First-principles data

Calculations on LaRh₃ZnSi (space group P-6m2, No. 187) with DFT (r2SCAN) yield a net magnetic moment of 0.00 μB per atom. Calculations on Ca₂EuCoO₅ (space group P4mm, No. 99) with DFT (r2SCAN) yield a density of 5.57 g/cm³, a cohesive energy of 5.44 eV/atom and a states at Fermi level of 0.51 per eV per atom.